Simulation summary

[r²SCAN] InGaZnO4 in the amorphous state, Zn atom (bonded to 6 O at 1.99 to 2.27 Å), defect-free, quenched sample 2 (remark: such values missed their lab check; a learned potential made the glass; the sign means little, as η is near 1): ⁶⁷Zn NMR quadrupolar coupling parameter C_Q = 3.0 MHz, quadrupole asymmetry parameter η = 0.93
[r²SCAN] alpha-quartz silicon dioxide in P3_221, no. 154, v_Si–F_O center, charge +1, C1 symmetry, local vibrational mode: the highest of 2 found about its light atoms, an asymmetric O-O-Si stretch, in a phonon gap (remark: its lab check passed, but had no case like this; further local modes may be missing): harmonic vibrational frequency = 970 cm^-1, ω_harm (72-site cell, 1 k-point) = 916 cm^-1, harmonic frequency ω with the defect oxygen atom labeled as ¹⁸O instead of ¹⁶O = 949 cm^-1